* bare Cu(111) surface, reacted SiMeCl3 (split into CH3Cl2Si (on Cu) and Cl (on Cu)), at a coverage of 1.14/nm²: r²SCAN on r²SCAN+rVV10 geometries (remark: other products may be lower) work function of the adsorbate-covered surface 4.84 eV